DFT results

[r2SCAN+rVV10] silver(111) contact to 1L-WSSe (Se side down): unrelaxed work of separation W_sep = 0.607 J m⁻², equilibrium interlayer distance deq = 2.89 Å, WF of the contact = 4.62 eV, change in vacuum level upon adsorption of the 2D material = 0.117 eV
[r2SCAN+rVV10] lead(100) contact to 1L-InSe: unrelaxed work of separation W_sep = 0.320 J m⁻², equilibrium interlayer distance deq = 3.20 Å, WF of the contact = 3.95 eV, change in vacuum level upon adsorption of the 2D material = 0.301 eV
[r2SCAN+rVV10] monolayer phosphorene on Ru(0001) (remark: the sheet didn't stay whole): unrelaxed work of separation W_sep = 3.66 J m⁻², equilibrium interlayer distance deq = 1.98 Å, WF of the contact = 5.15 eV, change in vacuum level upon adsorption of the 2D material = -0.664 eV
[r2SCAN+rVV10] titanium disulfide contact to 1L-phosphorene: unrelaxed work of separation W_sep = 0.323 J m⁻², equilibrium interlayer distance deq = 3.25 Å, WF of the contact = 5.89 eV, change in vacuum level upon adsorption of the 2D material = -0.649 eV
[r2SCAN+rVV10] vanadium diselenide contact to 1L-MoTe2: unrelaxed work of separation W_sep = 0.312 J m⁻², equilibrium interlayer distance deq = 3.57 Å, WF of the contact = 5.19 eV, change in vacuum level upon adsorption of the 2D material = -0.300 eV
[r2SCAN+rVV10] nickel disilicide (111) contact to 1L-MoTe2: unrelaxed work of separation W_sep = 0.457 J m⁻², equilibrium interlayer distance deq = 3.05 Å, WF of the contact = 4.49 eV, change in vacuum level upon adsorption of the 2D material = -0.210 eV
[r2SCAN+rVV10] tantalum carbide (100) contact to 1L-GaS: unrelaxed work of separation W_sep = 0.695 J m⁻², equilibrium interlayer distance deq = 2.82 Å, WF of the contact = 3.64 eV, change in vacuum level upon adsorption of the 2D material = 0.251 eV
[r2SCAN+rVV10] osmium(10-10) contact to 1L-MoSi2N4: unrelaxed work of separation W_sep = 0.526 J m⁻², equilibrium interlayer distance deq = 2.98 Å, WF of the contact = 5.17 eV, change in vacuum level upon adsorption of the 2D material = -1.15 eV
[r2SCAN+rVV10] rhenium(0001) contact to 1L-arsenene: unrelaxed work of separation W_sep = 1.77 J m⁻², equilibrium interlayer distance deq = 2.41 Å, WF of the contact = 5.12 eV, change in vacuum level upon adsorption of the 2D material = -0.723 eV
[r2SCAN+rVV10] indium(001) contact to 1L-SnS2: unrelaxed work of separation W_sep = 0.584 J m⁻², equilibrium interlayer distance deq = 2.66 Å, WF of the contact = 4.06 eV, change in vacuum level upon adsorption of the 2D material = 1.04 eV
[r2SCAN+rVV10] platinum ditelluride contact to 1L-ZrSe2: unrelaxed work of separation W_sep = 0.283 J m⁻², equilibrium interlayer distance deq = 3.38 Å, WF of the contact = 4.41 eV, change in vacuum level upon adsorption of the 2D material = 0.752 eV
[r2SCAN+rVV10] monolayer GaS on Pb(100): unrelaxed work of separation W_sep = 0.262 J m⁻², equilibrium interlayer distance deq = 3.47 Å, WF of the contact = 3.94 eV, change in vacuum level upon adsorption of the 2D material = 0.0641 eV